Simulation summary

Formula; Space group; Theory; Remark; net spin moment [μB per atom]
Ti₂Br; R3̄m; HSE06+D3; -; 0.35
CoVO₂(OH)₂; P2₁; r2SCAN+rVV10; -; 0.00
BeGeN₂; Pm; HSE06; -; 0.00
CaMn₂P₂; P3̄m1; HSE06+D3; -; 0.00
K3BiBr3Cl3; Pc; r2SCAN+rVV10; -; 0.00
V5InC4; R-3m; r2SCAN; -; 0.08
SmPt2Al3; P6/mmm; PBE; 4f moments left out; 0.00
K₂CaTe₂; Ibam; PBE; -; 0.00
SiO₂N; I4₁/amd; r2SCAN; -; 0.00
Sr₂LaI₇; P2₁/m; r2SCAN+rVV10; -; 0.00
Cs₂O; Pbcn; r2SCAN+rVV10; -; 0.00
CdMnO3; R-3; r2SCAN+U; -; 0.60